Calculated properties

| formula | symmetry | system | functional | remark | result | experimental value |
|---|---|---|---|---|---|---|
| Cl6PbSnZn | P312, No. 149 | constrained to the CdSnPbCl6 lattice | DFT-PBEsol | - | mean electron mass 0.33 m_e | - |
| NbVO4 | Cmmm | +0.75% biaxial strain in the (001) plane | DFT-PBEsol | not the ground state | largest spin moment on one atom 1.038 μB; energy relative to the unstrained cell 1.290 meV/atom; mean in-plane stress, positive in tension 2.560 GPa | - |
| HfMg2 | Fd-3m, No. 227 | - | MACE-MPA-0 (machine-learned potential) | without LO-TO splitting | top optical phonon 383 cm-1 | - |
| AlGaIn2OS5 | Cm, No. 8 | - | HSE06@PBE | - | theoretical smallest direct gap 1.509 eV | - |
| YAlGa4N6 | Cm | - | PBE0@PBE | - | theoretical smallest direct gap 3.954 eV | - |
| B2 NiMn | Pm-3m | - | LAK | - | theoretical band gap 0.00 eV | NiMn (L1_0, P4/mmm): band gap = 0 eV (a metal, no gap) |
| MoNb | Cmmm, No. 65 | at 8 gigapascals | DFT-PBE | - | density of states within about 0.2 eV of the Fermi level 0.602 states/eV per atom; mean Fermi velocity 7.948 10⁵ m/s | - |
| BaSeTe | Fmmm, No. 69 | biaxial ε_∥ = -1%, (010) plane | DFT-PBEsol | - | energy relative to the unstrained cell 2.293 meV/atom; mean in-plane stress, positive in tension -0.943 GPa | - |
| TlSe-type InTe2Tl | - | - | HSE06@PBE | - | theoretical smallest direct gap 1.099 eV | - |
| NbMoCu3Al3 | Pm | - | PET-MAD-S 1.6 (machine-learned potential) | - | lowest optical phonon at the zone centre (negative if imaginary) 81.85 cm⁻¹ | - |
| InNi2O6Sb | R3, No. 146 | biaxial ε_∥ = -2%, (0001) plane | MACE-MPA-0 (machine-learned potential) | - | volume 11.2 Å³/atom | - |
| Al2In4N5P | Cm, No. 8 | - | r²SCAN+rVV10 | - | density of states within about 0.4 eV of the Fermi level 0.054 states/eV per atom | - |
| yavapaiite-type BaGeO8P2 | - | [100] axis strained by -3%, remaining dimensions unchanged | DFT-PBEsol | doubtful | hole mass (harmonic mean over directions) 2.198 m_e | - |
| TiW | Cmmm, No. 65 | - | DFT-r2SCAN | - | lowest optical phonon at the zone centre (negative if imaginary) 148.1 cm⁻¹ | - |
| C4Ta3Ti | P3m1, No. 156 | - | rSCAN | - | density of states within about 0.2 eV of the Fermi level 0.456 states/eV per atom | - |
| AgAsPb | P42/mmc, No. 131 | at 3 gigapascals | AM05 | - | volume 25.9 Å³/atom | - |
| AsGa4N2P | I-42m, No. 121 | - | PET-OMAD-S (machine-learned potential) | - | volume 15.9 Å³/atom | - |
| ordered Mg0.375Zn0.625O | Pm, No. 6 | uniaxial [001] strain of +2% | DFT-PBE | - | hole mass (harmonic mean over directions) 0.786 m_e | - |
| Li2O6SbTa | R-3, No. 148 | - | SevenNet-0 (machine-learned potential) | - | elastic constant C44 105.9 GPa; Poisson's ratio (Hill average) 0.232; longitudinal speed of sound in a polycrystal 6.361 km/s; transverse speed of sound in a polycrystal 3.757 km/s; elastic Debye temperature 560.0 K | - |
| Ag | R-3m | +3% uniaxial strain along [1-100], other dimensions held | DFT-PBEsol | doubtful | energy relative to the unstrained cell 7.659 meV/atom | - |
| ZrSi5N8 | I-4 | - | PET-OMat-S (machine-learned potential) | - | energy of formation -1.02 eV/atom | - |
| CGeSi2 | P-6m2, No. 187 | - | rVV10 | - | volume 22.2 Å³/atom | - |
| CNNb2 | R-3m, No. 166 | uniaxial [0001] strain of +1.6% | DFT-PBE | without LO-TO splitting | top optical phonon 669 cm-1 | - |
| rutile VO2 | P42/mnm | - | DFT-PBEsol | - | lattice constant a 4.538 Å; lattice constant c 2.804 Å; density 4.769 g/cm³; mean distance to the nearest neighbour 1.905 Å; shortest distance from V to its first shell of neighbours 1.905 Å; longest distance from V to its first shell of neighbours 1.919 Å | a = 4.54 Å (rutile, X-ray diffraction), density = 4.65 g/cm³ (C4 (rutile type)) |
| Li2NbO6V | Fm-3m, No. 225 | - | DFT-r2SCAN | - | lattice constant a 7.620 Å; density 3.810 g/cm³; mean distance to the nearest neighbour 2.031 Å | - |
| Se8VWZr2 | - | ultrathin sheet, constrained to the Zr2VWS8 lattice | DFT (LDA) | - | work function 5.23 eV | - |
| La2O6ScTi | Fm-3m, No. 225 | - | DFT-PBEsol | - | volume 12.5 Å³/atom | - |
| Mg14HfSn | Amm2 | - | DFT-PBE | - | energy of formation 0.00 eV/atom | - |
| 24R-CSi | R3m, No. 160 | biaxially strained by +1% in the (0001) plane, cell otherwise fixed | GFN1-xTB (tight binding) | - | mean electron mass 0.59 m_e | unstrained CSi (phase not stated): electron mass = 0.6 m_e |
| CoFeNi2Si8 | Cm, No. 8 | - | SevenNet-0 (machine-learned potential) | - | shear modulus (Hill average) 18.17 GPa; Young's modulus (Hill average) 52.31 GPa | - |
| ZrTiV2O8 | C222 | - | DFT-PBEsol | - | density of states within about 0.4 eV of the Fermi level 0.426 states/eV per atom; spin polarisation near the Fermi level 88.69 %; largest spin moment on one atom 0.950 μB | - |
| Mg4TiSnO8 | P2/m | - | DFT-PBEsol | - | density 4.362 g/cm³; mean distance to the nearest neighbour 2.006 Å; lattice constant a 5.134 Å; lattice constant b 3.005 Å; lattice constant c 9.668 Å; β of the conventional cell 90.17 ° | - |